DFT results

[r²SCAN] monoclinic Sc₂Au₂Zn₃ (space group C2/m): elastic modulus c11 = 135 GPa, elastic modulus c12 = 92.6 GPa, elastic modulus c13 = 83.2 GPa, elastic modulus c22 = 178 GPa, elastic modulus c23 = 79.2 GPa, elastic modulus c33 = 154 GPa
[r²SCAN] orthorhombic VCoRhPt (space group Pmmm): minimum cobalt–platinum bond distance d_min = 2.64 Å, minimum vanadium–rhodium bond distance d_min = 2.64 Å